DFT results

According to r2SCAN, a (001) slab of ε-FeSi-type NiSi (slab thickness = 11.2 Å) has a mean nearest-neighbor separation of 2.307 Å, a film thickness measured between the outermost atomic centers of 9.857 Å and a closest atom–atom distance of 2.247 Å.
According to PBE, a (11-20) slab of Nb2C (space group P-3m1, no. 164) (slab thickness = 4.7 Å) has a mean nearest-neighbor separation of 2.100 Å, a film thickness measured between the outermost atomic centers of 2.975 Å and a closest atom–atom distance of 2.068 Å.
At the PBE level, a (010) slab of ordered NbAs0.5P0.5 (space group Imm2, no. 44) (slab thickness = 3.4 Å) shows a mean nearest-neighbor separation of 2.450 Å, a film thickness measured between the outermost atomic centers of 4.819 Å and a closest atom–atom distance of 2.411 Å.
According to PBE, a (010) slab of TiZnO3 (space group Pna21, no. 33) (slab thickness = 5.1 Å) has a mean nearest-neighbor separation of 1.860 Å, a film thickness measured between the outermost atomic centers of 4.168 Å and a closest atom–atom distance of 1.753 Å.